Calculated properties

Task: estimate the DFT-r2SCAN result for the (110) surface of Mn3Sn in Pm-3m.
Answer: surface energy 1.2 J/m2